optB88-vdW//r²SCAN+rVV10 gives tricarbonyl(1,3-cyclohexadiene)ruthenium adsorbed on a full inhibitor layer of bis(dimethylamino)dimethylsilane (bound by SiMe2(NMe2)2 + H* → SiC4H12N* + C2H7N; 0.7 per nm²) on methylated a-SiO₂ slab modeling SiOCH, bearing 2.8 Si-CH₃ groups and 1.4 OH groups per nm² (1.45 nm² surface unit cell) (remark: not checked against measurements; one patch of a glass that a learned potential made; the slab may have a lower form) a ΔE_ads for the molecularly adsorbed state (negative = stable) of -0.83 eV.